We ran PW6B95-D3(BJ)//ωB97X-D3(BJ) on the exchange reaction MoBr4(g) + SiCl4(g) → MoBr3Cl(g) + SiBrCl3(g) (remark: not checked against measurements) and found that its ΔH of reaction at 298 K is 15.0 kJ/mol.

We ran PW6B95-D3(BJ)//ωB97X-D3(BJ) on the addition reaction WO2Cl2 + HCOOH → WO(HCOO)(OH)Cl2 in the gas phase (remark: not checked against measurements) and found that its ΔH of reaction at 298 K is -46.3 kJ/mol.